Simulation summary

Formula, Symmetry, System, Theory, Formation energy [eV]
LuNaSSe, I41md, "neutral Na-on-Lu antisite, 32-atom cell, from the pure elements", DFT (r2SCAN), 5.58